Computed values

L12 ZrRh₃ by r²SCAN with spin–orbit coupling (remark: not checked against measurements) -> combined area of the spin-up and spin-down Fermi surfaces 41.1 Å⁻², average carrier speed at the Fermi level 5.60 ×10⁵ m/s, Fermi-level DOS per atom 0.814 states/(eV atom)
Nb₂B₃ (Cmcm) by r²SCAN with spin–orbit coupling (remark: not checked against measurements) -> combined area of the spin-up and spin-down Fermi surfaces 28.2 Å⁻², average carrier speed at the Fermi level 7.03 ×10⁵ m/s, Fermi-level DOS per atom 0.271 states/(eV atom)